Simulation summary

fluorinated monoclinic HfO2(-111) surface (18.3 F/nm²), surface F atom (bonded to Hf, and to Zr of the adsorbate; level with the adsorbate-free surface's top heavy atom) beside intact adsorbed ZrCp(NMe2)3, surface coverage 0.76 nm⁻² by r2SCAN on r2SCAN+rVV10 geometries (remark: the surface is metastable, as it has a lower form; partly dissociated, with a bond stretched by over 18%; a bond of the surface opens) -> ground-state q_Bader(F) -0.74 e, final-state Bader charge of F, including the core-hole charge -0.02 e